First-principles data

rhombohedral InF<sub>3</sub> in R-3c was studied in PBE0, where its heat of formation equals -2.67 eV/atom. Measurements on InF3 (R-3c) find a formation enthalpy of -1189 kJ/mol.